First-principles data

With DFT-HSE06, we obtain for Ti$_2$Mo$_2$Ru(110) (I4/mmm, No. 139) (6.5 Å thick film) a calculated band gap of 0.0 eV. Calculations on SrCa$_2$Zn$_2$Ga$_2$ (R-3m, No. 166) with DFT (LDA) yield a calculated band gap of 0.0 eV. With DFT-HSE06, we obtain for the (100) surface of BaSrCdPBi (Cmc21) (4.6 Å film) a calculated band gap of 0.7 eV. Calculations on the (11-20) surface of Na2Ta2SeS3 (P3m1) (5.1 Å film) with HISS (remark: doubtful: the run may have ended in a false, metastable or unconverged electronic or spin state) yield a calculated band gap of 0.3 eV. Calculations on TaW$_3$ (Immm, No. 71) with HISS+SOC yield a calculated band gap of 0.0 eV. Calculations on a (110)-oriented film of SrCaMgP$_2$ (thickness: approx. 8 Å, indexing: ordered cell, substitution: Cd for outermost Ca) with HISS yield a calculated band gap of 1.8 eV. With DFT-PBEsol, we obtain for SrBe$_2$PAs(100) (I4mm, No. 107) (3.7 Å thick film) (remark: doubtful: the cells may differ in a second way, such as a distortion that only some of them made, so their differences needn't come from the stated change) a calculated band gap of 1.3 eV. With DFT-HSE06, we obtain for a (110)-oriented film of RhNiAl$_2$ (≈12 Å thick, Al → Ga substitution at the outermost Al sites) a calculated band gap of 0.0 eV. Calculations on Ti$_3$Br$_5$Cl (Cm, No. 8) with rev-vdW-DF2 (remark: doubtful: it relaxed to a cell whose proportions differ from the given one's by over 8%) yield a calculated band gap of 0.6 eV. With HISS, we obtain for the (11-20) surface of CoNi3Cu2 (P3m1) (4.9 Å film) a calculated band gap of 0.0 eV. With DFT (LDA), we obtain for CdH2F4 (Fddd) a calculated band gap of 4.4 eV. Calculations on Sr$_3$Au$_2$Sn$_2$(001) (C2/m, No. 12) (15.1 Å thick film) with r2SCAN+D3(BJ)-ATM yield a calculated band gap of 0.0 eV. With r2SCAN+D3(BJ), we obtain for melilite-type Be$_2$Y$_2$SiO$_7$(100) (10.9 Å thick film) a calculated band gap of 4.8 eV. Experiment gives Nb3Te (Pm-3n) a band gap of 0 eV (A15, a metal, no gap). Calculations on A15 Nb$_3$Te with vdW-DF3-opt2 yield a calculated band gap of 0.0 eV. With DFT-HSE06, we obtain for Zr4SeS3 (C2) a calculated band gap of 0.2 eV. With DFT-PBEsol, we obtain for TiRhSi (Pnma, No. 62) a calculated band gap of 0.0 eV.